According to Meep, on r2SCAN, TaWN (P4/nmm) has a wire-grid extinction ratio at 365 nm of 31.2 dB and a wire-grid transmittance at 365 nm of 65 %.
According to Meep, on r2SCAN, C1 Re3 (R-3c) has a wire-grid extinction ratio at 365 nm of 40.7 dB and a wire-grid transmittance at 365 nm of 63 %.
At the Meep, on r2SCAN with the gap of HSE06 level, Ru3OsGa4Al4 (C2) shows a wire-grid extinction ratio at 365 nm of 45.5 dB and a wire-grid transmittance at 365 nm of 59 %.
According to Meep, on r2SCAN, ZrB12 (Fm-3m) has a wire-grid extinction ratio at 365 nm of 23.5 dB and a wire-grid transmittance at 365 nm of 67 %.
According to Meep, on r2SCAN, Dy2 Se5 (Cmcm) has a wire-grid extinction ratio at 365 nm of 11.0 dB and a wire-grid transmittance at 365 nm of 75 %.
According to Meep, on r2SCAN with the gap of HSE06, Bi2 Ca1 Mg2 (P-3m1) has a wire-grid extinction ratio at 365 nm of 42.3 dB and a wire-grid transmittance at 365 nm of 63 %.
According to Meep, on r2SCAN, Ru4 Sc3 Sn1 (R3) has a wire-grid extinction ratio at 365 nm of 38.8 dB and a wire-grid transmittance at 365 nm of 64 %.
At the Meep, on r2SCAN level, In1 Os3 Y2 (R-3m) (gap: HSE06, wavelength: 365, period: 100, width: 30, height: 150) shows a wire-grid extinction ratio at 365 nm of 32.0 dB and a wire-grid transmittance at 365 nm of 65 %.
According to Meep, on r2SCAN, ordered In0.25Al0.75Bi (I-42m) has a wire-grid extinction ratio at 365 nm of 52.7 dB and a wire-grid transmittance at 365 nm of 58 %.
At the Meep, on r2SCAN+U level, Ca1 Co1 O5 Rh2 (Cmcm) (gap: own, wavelength: 365, period: 100, width: 30, height: 150) shows a wire-grid extinction ratio at 365 nm of 18.2 dB and a wire-grid transmittance at 365 nm of 70 %.